Simulation summary

With ωB97M-V//PBE0-D3(BJ), we obtain for the gas-phase reaction Zn(dmap)2 → Zn(dmap) + dmap (dmap: 1-dimethylamino-2-propoxo) (remark: not checked against measurements; unsure, as CCSD(T) disagrees) a bond dissociation enthalpy at 298 K of 417.7 kJ/mol, a Gibbs free energy change of the reaction at 298 K and 1 bar of 351 kJ/mol, a Gibbs free energy change of the reaction at 500 K and 1 bar of 303 kJ/mol and a Gibbs free energy change of the reaction at 700 K and 1 bar of 256 kJ/mol.

With r2SCAN+rVV10, we obtain for anatase-type TiO2 with Ti-site co-doping by 1 La and 1 P per 8 formula units (most favorable arrangement found, no external stress) (remark: this method missed its lab check; the rutile cell is partly reconstructed; the anatase cell is probably only metastable; the anatase cell is partly reconstructed; these methods wrongly put other TiO2 phases below rutile) a total energy with respect to the rutile phase of -22.7 meV per formula unit.

With r2SCAN on r2SCAN+rVV10 geometries, we obtain for 2H-MoS2 (P63/mmc) substitutionally doped with vanadium to 7.7×10²⁰ cm⁻³ (4.17% of the molybdenum sites) (neutral impurities arranged periodically in the bulk layered host, at the pure host's r2SCAN+rVV10 lattice constants) (remark: the same calculation in HSE06 missed its lab check) a change in m_opt with SOC relative to without SOC (undoped host, RBA, matched hole density) of 0.0 %.

Calculations on gaseous Hf(OSi(NH2)3)(CH3O)(MeCp)(CH3) with ωB97X-D3(BJ) yield a total dipole moment of 0.82 D.